Computed values

The band of the bend of OH bonded to Ga and In (the highest in wavenumber of 4 such; one mode per cell) at the reacting site before the step O-H* + O-AlCl2* → (O)2AlCl* + HCl (earlier: AlCl3 monomer binds at O-H and loses Cl as HCl) on a-InGaZnO$_4$ (6.9 OH/nm²) (in-plane cell area of 1.2 nm²) was studied in PBEsol (remark: such values missed their lab check in r2SCAN+rVV10; one small patch, and a learned potential made the glass; other bonds also changed, which the equation doesn't show), where its harmonic vibrational frequency equals 1088 cm-1.
Within r2SCAN, a W-site vacancy in 2H-WS$_2$ (M$_{tot}$ = 1 μ_B at q = -1, M$_{tot}$ = 2 μ_B at q = -2) (remark: the spin is unsure; an unsure charge correction) is found to have a mass-weighted displacement ΔQ between charge states -1 and -2 of 1.10 amu^½ Å and a maximum atomic displacement between charge states -1 and -2 of 0.04 Å.
A Zn atom (bonded to 5 O at 1.96 to 2.30 Å) in amorphous Ga-Zn mixed oxide with a molar Ga-to-Zn ratio of 1:2 (melt-quench model no. 3, without defects) was studied in r2SCAN (remark: such values missed their lab check; a learned potential made the glass), where its QCC C_Q for Zn-67 equals 20.0 MHz and its EFG asymmetry parameter η equals 0.59.
Within transition-state theory on rev-vdW-DF2//r2SCAN+rVV10, the reaction Et* → CH2=CH2* + H* (ligand's decomposition on a metal; following C2H6 → Et* + H) on uncovered Ir(111) surface (A = 1.02 nm² per surface cell) is found to have a decadic logarithm of the kinetic constant for passing over the barrier, k in s⁻¹, at 100 °C of 7.4, a decadic logarithm of the kinetic constant for passing over the barrier, k in s⁻¹, at 200 °C of 8.5, a decadic logarithm of the kinetic constant for passing over the barrier, k in s⁻¹, at 300 °C of 9.3 and a decadic logarithm of the kinetic constant for passing over the barrier, k in s⁻¹, at 400 °C of 9.8.
Decohesion at a (111) layer of aluminum atoms substituting for copper in Cu (Fm$\bar{3}$m) (2.01 Al atoms/nm² (1 per 9 primitive surface cells), charge-neutral supercell, cleaved between atomic layers 2.06 Å apart) was studied in RPBE on rescaled r2SCAN geometries (remark: not checked against measurements), where its change in the work of rigid separation from the pure host value, per aluminum atom equals -0.03 eV, its critical stress σ$_c$ for rigid cleavage, estimated at the r²SCAN peak-stress opening equals 17.2 GPa and its relative change in maximum cleavage stress with respect to the pristine crystal, estimated at the separation where the r²SCAN traction peaks equals -0.6 %.
The ligand transfer O* + SOBr2 → O-SOBr* + Br*, which hands Br to a top Zn atom (originally bonded to 3 O) on ZnO(10$\bar{1}$0) (wurtzite, P6_3mc, bare surface) (surface area of 1.34 nm² per cell) was studied in r2SCAN+rVV10 (remark: not checked against measurements), where its energy change of reaction from isolated reactants to product, best site found equals -3.19 eV.
SiH$_2$I$_2$(ads) → SiH$_2$I(ads) + I(ads) on Si-terminated TaSi$_2$(10$\bar{1}$2), CH$_3$O-precovered at 7.9 nm⁻² (in-plane cell area 1.53 nm²) was studied in harmonic transition-state theory on rev-vdW-DF2 (remark: this method missed its lab check on clean surfaces' barriers; the layer has a lower arrangement that the search missed; the surface itself rearranges; counts from the reactant's rearranged layer; the top may be too high, as its layer is in a higher form than the reactant's; the search may have missed a lower arrangement of the layer; may include a further rebuilding of the surface; the barrier may be far too high, as the top wasn't joined to the reactant; no saddle, as the path falls straight to the products; further bonds break past the saddle), where its log10 of the reactive sticking probability at 300 °C, assuming no blocking by the layer equals -12.7.
Within rev-vdW-DF2, solid C9H27B3N6 (SMILES CN(C)B1N(C)B(N(C)C)N(C)B(N(C)C)N1C) (molecular crystal, sp. gr. P$\bar{1}$, Z(primitive) = 2) (remark: this method missed its lab check on differences between like compounds) is found to have a zero-point contribution to ΔH$_{sub}$ of -4.4 kJ/mol.